DFT results

P4 Tl1 Y3 [Pm-3m] was studied in PET-MAD-S 1.6 (machine-learned potential) (remark: without LO-TO splitting), where its highest zone-center phonon frequency equals 258 cm-1.
Within DFT-PBEsol, Nb1 O5 Ta1 [Pm] (+2% biaxial strain in the (001) plane) is found to have a lattice constant a of 3.917 Å, a lattice constant b of 3.933 Å, a lattice constant c of 6.721 Å, a density of 5.931 g/cm³, a mean distance to the nearest neighbour of 1.946 Å and a shortest distance from Ta to its first shell of neighbours of 1.929 Å.
SiGe [P-6m2] (-1.6% biaxial strain in the (0001) plane) was studied in GFN1-xTB (tight binding), where its energy relative to the unstrained cell equals 6.271 meV/atom and its mean in-plane stress, positive in tension equals -2.762 GPa.
Within PET-OMAD-S (machine-learned potential), Al2 N5 Sc2 Y1 [R-3m] (R3m order with 40% unlike pairs) is found to have an energy relative to the R3m order with 20% unlike pairs of -8.291 meV/atom.
ZrSiO4 [P2/c] was studied in PBE0@PBE, where its calculated smallest direct gap equals 6.596 eV.
lithium hydroxide [P4/nmm] (-2.4% uniaxial strain along [110], other dimensions held) was studied in r2SCAN+D3(BJ), where its static dielectric constant equals 7.0.
Within DFT-r2SCAN, Y2C3 [I-43d] (+0.75% biaxial strain in the (001) plane) is found to have a density of 5.013 g/cm³, a mean distance to the nearest neighbour of 1.798 Å, a shortest distance from C to its first shell of neighbours of 1.330 Å, a longest distance from C to its first shell of neighbours of 1.334 Å and a strain normal to the (001) plane of -0.351 %. In experiments on Y2C3 (Pu2C3 type, I-43d), the density is 5.09 g/cm³ (X-ray density; prepared at 70 kbar, 1300 C, X-ray diffraction).
Li2CaMn3O8 [R-3m] was studied in DFT-PBE, where its lowest optical phonon at the zone centre (negative if imaginary) equals 98.66 cm⁻¹.
Ti3Al [P63/mmc] (+1% uniaxial strain along [0001], other dimensions held) was studied in r2SCAN+rVV10, where its energy relative to the unstrained cell equals 1.139 meV/atom and its uniaxial stress, positive in tension equals 2.258 GPa.
beta-Y2Si2O7 [C2/m] (+1.12% shear strain between [010] and [100]) was studied in DFT-PBE, where its calculated smallest direct gap equals 4.899 eV.
Within DFT-PBEsol, Al1 Ga5 N6 [Cm] (+1.6% biaxial strain in the (010) plane) is found to have a hole mass (harmonic mean over directions) of 0.391 m_e, an energy relative to the unstrained cell of 7.146 meV/atom and a mean in-plane stress, positive in tension of 6.382 GPa.
Co5 Rh2 Ru2 Ta3 [Pmm2] was studied in MACE-MPA-0 (machine-learned potential), where its formation energy equals -0.29 eV/atom.
HfZr2O6 [C2] (-2.4% uniaxial strain along [100]) was studied in PBE0@PBE, where its calculated smallest direct gap equals 6.926 eV.
Within DFT-r2SCAN, Eu6ZnIn [P-6m2] is found to have a net magnetic moment of 5.74 μB/atom.
Ga2 N1 P1 [P3m1] (-3% biaxial strain in the (0001) plane) was studied in SevenNet-l3i5 (machine-learned potential), where its energy relative to the unstrained cell equals 12.52 meV/atom and its mean in-plane stress, positive in tension equals -3.922 GPa.
Na2TaNbO6 [R3] (+0.5% uniaxial strain along [0001]) was studied in DFT-PBE, where its lattice constant a equals 5.538 Å, its lattice constant c equals 13.89 Å, its density equals 5.614 g/cm³, its mean distance to the nearest neighbour equals 2.025 Å, its shortest distance from O to its first shell of neighbours equals 1.915 Å and its longest distance from O to its first shell of neighbours equals 2.098 Å.
tetragonal SRO [I4/mcm] (-1% biaxial strain in the (001) plane) was studied in DFT-PBE, where its lattice constant a equals 5.498 Å, its lattice constant c equals 8.099 Å, its density equals 6.421 g/cm³, its mean distance to the nearest neighbour equals 2.105 Å, its shortest distance from Ru to its first shell of neighbours equals 1.981 Å and its longest distance from Ru to its first shell of neighbours equals 2.025 Å. In experiments on unstrained SrRuO3 (orthorhombic perovskite, Pnma), the density is 6518 kg/m³.
C1 Cd2 K4 S2 [P4/mmm] (at 1.5 GPa) was studied in DFT-PBEsol, where its volume equals 23.8 Å³/atom.
Li3Ni3AgO8 [R-3m] (at 5 GPa) was studied in DFT-PBEsol, where its change in volume equals -4.777 %.
Within DFT-PBE, anatase titanium dioxide (+3% biaxial strain in the (001) plane) is found to have a lowest optical phonon at the zone centre (negative if imaginary) of -54.96 cm⁻¹.
Co2 Mn1 Ni1 [P4/mmm] was studied in MACE-MPA-0 (machine-learned potential), where its shear modulus (Hill average) equals 93.49 GPa, its Young's modulus (Hill average) equals 237.3 GPa, its elastic constant C11 equals 274.8 GPa, its elastic constant C12 equals 153.1 GPa, its elastic constant C13 equals 128.1 GPa and its elastic constant C33 equals 201.9 GPa.
Within HSE06@PBE, Ge1 O4 Sn3 [Cm] (at 6 GPa) is found to have a calculated smallest direct gap of 2.140 eV.
Within DFT-PBEsol, Al2 Ga1 P3 [P3m1] is found to have a calculated smallest direct gap of 2.020 eV.
Cl6 Li1 Pb2 Rb1 [P4/mmm] was studied in DFT (LDA), where its formation energy equals -1.38 eV/atom.